Computed values

harmonic transition-state theory on optB88-vdW//rev-vdW-DF2 predicts that the reaction C2H4* + O* → CH2CH* + OH* on the Ru(10-15) surface (remark: the same calculation in rev-vdW-DF2 missed its lab check on barriers) has a log10 of the forward rate constant in s⁻¹ (200 °C, per site at unit coverages) of -4.0, a log10 of the forward rate constant in s⁻¹ (300 °C, per site at unit coverages) of -1.0, a log10 of the forward rate constant in s⁻¹ (400 °C, per site at unit coverages) of 1.1 and a log10 of the backward rate constant in s⁻¹ (300 °C, per site at unit coverages) of 2.5. harmonic transition-state theory on r2SCAN+rVV10//rev-vdW-DF2 predicts that cyclo[C(CH)CHCHCHCHCH]* + * → cyclo[C(C)CHCHCHCHCH]* + H* over Mo(110) (remark: the same calculation in rev-vdW-DF2 missed its lab check on barriers) has a log10 of the forward rate constant in s⁻¹ (200 °C) of 7.8, a log10 of the forward rate constant in s⁻¹ (300 °C) of 8.8, a log10 of the forward rate constant in s⁻¹ (400 °C) of 9.5 and a log10 of the backward rate constant in s⁻¹ (300 °C, per site at unit coverages) of 5.3.